With DFT-r2SCAN, we obtain for intermetallic Fe₂NiCu [P4mm] a nickel site moment of 0.56 Bohr magnetons and a copper site moment of 0.06 Bohr magnetons.
Calculations on Co3FeN4 [I-42m] with DFT-r2SCAN yield an iron site moment of -0.34 Bohr magnetons.
With r2SCAN+rVV10, we obtain for C₂₂H₂₈CuN₂O₁₀ [P1̄] a copper site moment of 0.68 Bohr magnetons.
Calculations on CaAg2InF8 [P2/m] with DFT-r2SCAN yield a silver site moment of 0.33 Bohr magnetons.
With r2SCAN+U+rVV10, we obtain for ordered Cs₀.₅Na₀.₅VCl₄ [R3̄] a vanadium site moment of 1.66 Bohr magnetons.
Calculations on intermetallic FePd₉Ag₂ [P4/mmm] with DFT-r2SCAN yield an iron site moment of 3.58 Bohr magnetons.
Calculations on CuP3O9 [Cc] with DFT-r2SCAN yield a copper site moment of 1.14 Bohr magnetons.
With r2SCAN+U+rVV10, we obtain for rubidium manganese iron bromide (Rb₂MnFeBr₆) [C2/m] a manganese site moment of 4.50 Bohr magnetons and an iron site moment of -3.59 Bohr magnetons.